DFT results

wet chemical oxidation of the Al-Sb bond in AlSb (cluster model Al(OH)2(H2O)-SbH2) by aqueous H2O2, multistep oxidation in 1 M etchant with 3 extra explicit solvent waters; ωB97M-V/C-PCM//B3LYP-D4 (remark: this method missed its lab check; includes the metal's uptake of water; the metal may hold too few waters); Gibbs energy of the reactant complex relative to the separated reactants (25 °C) -13.4 kJ/mol; Gibbs energy of the first transition state relative to the separated reactants (Al-O forms, 25 °C) 3.5 kJ/mol; Gibbs energy of the first intermediate relative to the separated reactants (with the bond whole and a new group other than water on the metal, 25 °C) -2.4 kJ/mol; Gibbs energy of the second transition state relative to the separated reactants (3 H transfers, 25 °C) 24.2 kJ/mol; Gibbs energy of the second intermediate relative to the separated reactants (with the bond whole and a new group other than water on the metal, 25 °C) -11.7 kJ/mol; Gibbs energy of the third transition state relative to the separated reactants (Sb-O forms, Al-Sb breaks, O-O breaks and H transfer, 25 °C) 44.6 kJ/mol
amorphous In-Ga-Zn-O (In:Ga:Zn = 2:1:1), O atom (bonded to 4 In; 3.76 Å from the defect) at interstitial H (charge +1; as a hydroxyl; nearest metals Zn at 2.5 Å, In at 2.7 Å, In at 2.8 Å, In at 3.2 Å and In at 3.2 Å); LAK on r²SCAN geometries (remark: such values missed their lab check; a learned potential made the glass); quadrupole coupling C_Q of ¹⁷O 3.37 MHz
rutile TiO2 with 1 Ca for Ti and 2 F for O in 8 formula units, lowest arrangement found, stress-free, space group P1, the ideal rutile cell's axes a ≤ b, single domain at 0 K and fixed strain; PBEsol (remark: the same calculation in r2SCAN+rVV10 missed its lab check; the cell is polar, so this may be a frozen ferroelectric's response; undoped rutile TiO2 comes out much too soft); lowest principal static permittivity 57.3; middle principal static permittivity 76.4; highest principal static permittivity 78.1
the gas-phase dissociation Sn(nBu)Cl3 → SnCl3 + nBu; ωB97M-V//ωB97X-D3(BJ) (remark: not checked against measurements); bond dissociation energy at 0 K 2.86 eV
rock-salt YSe [Fm-3m], r2SCAN structure; HSE06 + Boltzmann transport with a constant mean free path (remark: not checked against measurements; the lattice has imaginary phonons at 295 K in one or more functionals); transverse orbital magnetoresistance Δρ/ρ (averaged over three axes, with field times mean free path at 100 T nm) 0.65 %; transverse orbital magnetoresistance Δρ/ρ (averaged over three axes, with field times mean free path at 1000 T nm) 12 %; longitudinal orbital magnetoresistance Δρ/ρ (averaged over three axes, with field times mean free path at 100 T nm) 0.30 %; longitudinal orbital magnetoresistance Δρ/ρ (averaged over three axes, with field times mean free path at 1000 T nm) 2.4 %
Mg3Au [No. 185], structure optimized with r2SCAN; r²SCAN+SOC; ballistic conductance per area (across the (0001) plane) 0.371 ×10¹⁵ S/m²; ballistic conductance per area (across the (10-10) plane) 0.432 ×10¹⁵ S/m²; ballistic conductance per area (across the (11-20) plane) 0.440 ×10¹⁵ S/m²; ballistic conductance per area (across the (10-11) plane) 0.419 ×10¹⁵ S/m²
solute Mg atom at the [001] symmetric tilt CSL boundary Σ17(410) in fcc Cu, one impurity atom per 0.79 nm²; r²SCAN (remark: only its sign was checked against measurements); Rice-Wang change in the work of separation per solute atom (negative if embrittling) (solute at its most stable site on either fracture surface) 0.08 eV; change in the work of separation per area (solute at its most stable site on either fracture surface) 0.02 J/m²
pseudomorphic Zn/Cu(100), 2 ML film; r²SCAN+rVV10; work function 4.52 eV; shortest distance from the first layer to substrate Cu 2.58 Å; Bader charge per atom of the first layer 0.06 e; magnitude of the top layer's Hirshfeld spin moment per atom 0.00 μB
wurtzite AlN alloyed with La at 8.33% of the cation sites, (0001) film under +1% biaxial strain, one quasirandom Al44La4N48 supercell, lowest of the unconstrained polarization-reversal paths found, 48 f.u. reversed; HSE06 on r²SCAN+rVV10 geometries (remark: not checked against measurements); switching barrier 53.4 meV per formula unit
inward C diffusion at Ir(100), C areal density 1.7 nm⁻², from the energetically preferred site in the top 2.15 Å to that 2.15–4.3 Å below the surface; r²SCAN+rVV10 + harmonic transition-state theory on rescaled rev-vdW-DF2 geometries and vibrations (remark: the real surface reconstructs, unlike this one); log10 of the rate constant in s⁻¹ (200 °C) -7.6; log10 of the rate constant in s⁻¹ (300 °C) -4.0; log10 of the rate constant in s⁻¹ (400 °C) -1.5
initially pristine α-MoO3(010) with HF adsorbed at 5.4 nm⁻², periodic surface cell, 1.29 nm² in area; r²SCAN+rVV10 (remark: a rebuilt layer, which a real surface needn't reach; the slab may be too thin); mean Bader charge before the modification (surface Mo bonded to 1 F of the added atoms) 2.80 e; mean Bader charge after the modification (surface Mo bonded to 1 F of the added atoms) 2.90 e; mean length of the intact back bonds to O before the modification (surface Mo bonded to 1 F of the added atoms) 1.952 Å; mean length of the intact back bonds to O after the modification (surface Mo bonded to 1 F of the added atoms) 1.898 Å
gaseous BiF3, name: bismuth trifluoride; ωB97M-V without VV10//ωB97X-D3(BJ); dipole moment 5.11 D
2H-MoS2 [P63/mmc], C on S's site next to Cl on S's site, 2H polytype, at the measured lattice, charge -1, C3v symmetry, local vibrational mode: the 2nd highest of 2; r²SCAN; harmonic wavenumber 607 cm-1; harmonic wavenumber (¹³C in place of ¹²C at the defect's C) 586 cm-1
reduced-density amorphous InGaZnO4 (ρ = 5.24 g cm⁻³), Zn atom (neighbours O at 1.87, 1.88 and 1.92 Å; nearest metal In at 3.02 Å; 2.2 Å from the defect) at an O vacancy (charge +2; the missing O was bonded to 1 In, 1 Ga and 1 Zn; nearest metals In at 2.2 Å, Zn at 2.2 Å, Ga at 2.8 Å, Zn at 3.1 Å and In at 3.5 Å); LAK ΔSCF on r²SCAN geometries (remark: not checked against measurements; a learned potential made the glass; includes a lasting rearrangement of the glass; without the cell's charged background, about 0.2 eV higher per unit of positive charge); core-level Zn 2p binding-energy shift (relative to its element's mean in the defect-free film) 0.75 eV
N on O's site in a stack of amorphous Ta2O5 between TiN(001) electrodes with 5.2 more O per nm², 2.0 Å from the outermost electrode layer at interface 1, site with 1 Ta + 1 Ti nearest neighbours, areal density 8.6×10¹³ cm⁻²; r²SCAN (remark: one site in one model; only its sign was checked against measurements); shift of the electron barrier (positive if the effective work function rises) 0.09 eV
monoclinic ZrO2, Rh-on-Zr substitution (RhZr), total spin moment of 1 μB in the -2 charge state and 0 μB in the -3 charge state; r²SCAN + one-dimensional multiphonon theory with HSE06 coupling (remark: one charge is never the lowest (negative U); such values missed their lab check badly, and real capture can be far faster); direct multiphonon capture cross-section at 300 K (electron capture at charge -2) 1.5e-20 cm²
clean Ru(0001) surface, Cl atom (bonded to B, and to Ru of the surface; one of 3 alike) of intact adsorbed BCl3, θ = 0.99 nm⁻²; RPBE ΔSCF on r²SCAN+rVV10 geometries (remark: not checked against measurements; at best metastable, as a reacted form is lower); core-level Cl 2p3/2 binding-energy shift (relative to Cl bonded to B in gaseous BCl3, after adding the adsorbate-free surface's work function) -2.62 eV
non-crystalline In-Ga oxide of metal composition In:Ga = 1:1, In atom (bonded to 5 O; to 6 O without the defect; 2.20 Å from the defect) at an O vacancy (charge +2; the missing O was bonded to 2 In and 1 Ga; nearest metals In at 2.2 Å, In at 2.2 Å, Ga at 2.3 Å, Ga at 3.5 Å and Ga at 3.5 Å); HSE06 on r²SCAN geometries (remark: such values missed their lab check, which had only other elements; a learned potential made the glass); quadrupole coupling C_Q of ¹¹⁵In 373 MHz
H-atom loss on electron ionization of gaseous BHBr (products: BBr⁺ + H + 2 e⁻); PBE0-D3(BJ)//ωB97X-D3(BJ) (remark: not checked against measurements); thermochemical threshold energy at 0 K 12.40 eV
amorphous In-Ga-Zn-O (In:Ga:Zn = 1:2:1), O atom (bonded to 2 In, 1 Ga and 1 Zn at 1.95 to 2.27 Å), defect-free, melt-quenched sample 2; LAK on r²SCAN geometries (remark: such values missed their lab check; a learned potential made the glass; the sign means little, as η is near 1); quadrupole coupling C_Q of ¹⁷O 1.89 MHz
amorphous SiO2 of low density, one Kr atom, at one cell's bottleneck, in a ring of 8 Si and 8 O atoms, centred 2.36 Å from the nearest atom of the undisturbed glass, closest contact Kr to O 2.78 Å; r²SCAN on r²SCAN+rVV10 geometries (remark: not checked against measurements; the glass is a bond-switching model); barrier to permeation (highest point of the easiest path through the glass, relative to the free gas) 1.28 eV; barrier to diffusion (highest point of the easiest path through the glass, relative to the lowest site) 1.35 eV
the gas-phase reaction CH3N(CH3)CHCH2 → CH3NCHCH2 + CH3; CCSD(T)//PBE0-D3(BJ); reaction enthalpy at 298 K 285.1 kJ/mol
polar Pca2_1 Hf0.5Zr0.5O2(001) slab between the (110) faces of two molybdenum electrodes shorted together, 8 cation planes thick, ordered alloy, bcc Mo strained to fit the film, abrupt single-domain model, polarization counted from cubic fluorite, with 1/2 O removed and 1/2 F added for each outermost cation at its top interface, polarized toward the top interface, at the interface that the polarization points toward; r²SCAN+rVV10 (remark: not checked against measurements); areal density of contacts from the film's O to the electrode's Mo 5.0 per nm²; shortest length of contacts from the film's O to the electrode's Mo 2.09 Å; mean length of contacts from the film's O to the electrode's Mo 2.18 Å; areal density of contacts from the film's F to the electrode's Mo 3.8 per nm²; shortest length of contacts from the film's F to the electrode's Mo 2.23 Å; mean length of contacts from the film's F to the electrode's Mo 2.31 Å
interstitial C segregated to the tetragonal MoSi2(110)/TiN(111) interface with Ti termination of the TiN, area per solute 0.71 nm², supercell with 4:9 surface cells, rotation angle 0.1°, in-plane strains in TiN of 0.9% and 0.6%; r²SCAN (remark: this method missed its lab check; an idealized interface, with no sites tried inside the TiN; the conductor would break within itself first); Rice-Wang change in the work of separation per solute atom (negative if embrittling) (solute on the MoSi2 fracture surface) -0.54 eV; change in the work of separation per area (solute on the MoSi2 fracture surface) -0.12 J/m²
an isolated pair of neutral O and Pb atoms, lowest electronic state found, relative to the separate atoms; scalar-relativistic PBE0 (remark: not checked against measurements); interaction energy (0.2 Å apart) 10296.8 eV; interaction energy (0.25 Å apart) 6403.3 eV; interaction energy (0.3 Å apart) 4143.2 eV; interaction energy (0.35 Å apart) 2796.5 eV; interaction energy (0.4 Å apart) 1963.0 eV; interaction energy (0.45 Å apart) 1417.2 eV
boron-doped ZrO2 in the polar Pca2_1 phase, B on 12.5% of cation sites with compensating V_O on 3.12% of O sites, cell relaxed to zero stress, single Zr28B4O62 SQS, all units switched together through Pbcm, oxygen penetrating the cation planes; r²SCAN+rVV10 (remark: not checked against measurements; the polar phase is strongly distorted); switching barrier 211.8 meV per formula unit; energy of the reversed state relative to the start, with the dopants left in place -4.6 meV per formula unit; spontaneous polarization (half the charge switched along c) 79.4 μC/cm²
Sr substituting for Zr at the 180° domain wall on (010) in ferroelectric orthorhombic (Pca2_1) ZrO2, defect at (0, 0, 0) of the nonpolar prototype cell, charge state -2, one per 54 Å² of a Pbca-type wall that reverses the tetragonal pattern and keeps polar-layer registry; r²SCAN+rVV10; shortest bond of Sr (at its best place at the wall) 2.28 Å; Bader charge of Sr (at its best place at the wall) 1.59 e; shortest bond of Sr (in its preferred domain) 2.27 Å; Bader charge of Sr (in its preferred domain) 1.58 e
cyclo[CCHCHCHCH]* ⟶ cyclo[CCCHCHCH]* + H* on Al3Ti(110) with Al termination; RPBE//rev-vdW-DF2; activation barrier from the adsorbed reactant 1.23 eV
YTe3 [No. 63], r²SCAN geometry, a < c < b setting; r²SCAN (remark: without dispersion, so weakly bound layers or chains may lie too far apart); product ρλ of resistivity and mean free path (constant mean free path, along a) 14.1 ×10⁻¹⁶ Ω m²; product ρλ of resistivity and mean free path (constant mean free path, along b) 3440 ×10⁻¹⁶ Ω m²; product ρλ of resistivity and mean free path (constant mean free path, along c) 14.1 ×10⁻¹⁶ Ω m²; product ρλ of resistivity and mean free path (constant mean free path, from the conductivity's mean over directions) 21.2 ×10⁻¹⁶ Ω m²
gaseous Rh(SiH3)(CO)⁺, doublet, cation of: carbonyl(silyl)rhodium; ωB97X-D3(BJ); Rh-Si distance 2.209 Å; Rh-C distance 1.919 Å; C-Rh-Si angle 107 degrees
a-InGaZnO (In:Ga:Zn = 10:1:1) with one O atom replaced by F, original O-site coordination: 1 Ga + 2 In at 1.84, 2.04 and 2.14 Å, respectively; DD-PBE0 (remark: a learned potential made the glass; not checked against measurements; one site in one model); reaction energy of filling the O vacancy (negative if favourable) (from ½F2, charge 0 when empty and +1 when filled, Fermi level at the conduction band minimum) -3.71 eV; reaction energy of filling the O vacancy (negative if favourable) (from ½F2, charge +2 when empty and +1 when filled, Fermi level at the conduction band minimum) -4.21 eV
ferroelectric orthorhombic HfO2, interstitial H next to an O interstitial (H(i)–O(i)), charge 0, spin 1/2, about C1 symmetry, nucleus: O with 1 O at 2.05 Å and 3 Hf at 2.09 to 2.22 Å, 2.05 Å from the atom with the most spin; PBEsol on HSE06 geometries (remark: this charge is never the stable one; the electron may be partly the host's own); isotropic ¹⁷O hyperfine coupling a -43.4 MHz; axial ¹⁷O hyperfine coupling b (A∥ = a + 2b) -64.1 MHz; quadrupole coupling eQVzz/h of ¹⁷O -5.14 MHz; net spin on the atom (in its Voronoi cell) 0.403 electrons